Simulation summary

Cu4SI2 (space group C2) by r2SCAN+D4 -> E_form -0.16 eV atom⁻¹
Li8GeO6 (space group C2) by hybrid DFT (HSE06) -> E_form -1.89 eV atom⁻¹
Na3NiGe3 (space group Cmcm) by r2SCAN+rVV10 -> E_form -0.17 eV atom⁻¹
Hf2InB2 (space group P-6m2) by r2SCAN+rVV10 -> E_form -0.80 eV atom⁻¹
Rb2Ge2Si2O7 (space group P-31m) by r2SCAN+rVV10 -> E_form -2.37 eV atom⁻¹
Sr(ClO2)2 (strontium chlorite) (space group Ccce) by r2SCAN+rVV10 -> E_form -1.02 eV atom⁻¹
LiCaAs (space group Pnma) by DFT (r2SCAN) -> E_form -1.23 eV atom⁻¹
GaAl4Sb5 (space group Imm2) by r2SCAN+rVV10 -> E_form -0.23 eV atom⁻¹
Ca4BiO(BO3)3 (space group Cm) by DFT (r2SCAN) -> E_form -2.86 eV atom⁻¹
Pr2CuTl (space group Fm-3m) by DFT (r2SCAN) -> E_form -0.26 eV atom⁻¹
NaRhPbH6 (space group F-43m) by DFT (r2SCAN) -> E_form -0.15 eV atom⁻¹
Ca2MgGaN3 (space group Cm) by DFT (r2SCAN) -> E_form -0.92 eV atom⁻¹